| compound | system | functional | Hirshfeld spin population on the nitrosyl ligand | Hirshfeld spin population on the trimethylamine ligand |
|---|---|---|---|---|
| gaseous Co(CO)(NO)(NMe3)⁻ | doublet, anion of: carbonyl(nitrosyl)(trimethylamine)cobalt | ωB97X-D3(BJ) | 1.60 | 0.06 |